Ga2MgPt [Cmcm, orthorhombic] | r²SCAN | compression modulus: 105 GPa
ScNiSi [Pnma] | r²SCAN | compression modulus: 142 GPa
TiNi2Be3 [P6/mmm] | r²SCAN | compression modulus: 167 GPa
FeSi3Ti4 [I4/mcm, tetragonal] | r²SCAN | compression modulus: 149 GPa
AcBiO3 [P4/nmm] | r2SCAN+rVV10 | compression modulus: 67 GPa
OsSi [Pm-3m, cubic] | GGA-PBE | compression modulus: 291 GPa
Br5NbXe [P-1, triclinic] | r2SCAN+rVV10 | compression modulus: 9 GPa
Pa2OsAs [R-3m] | r²SCAN | compression modulus: 126 GPa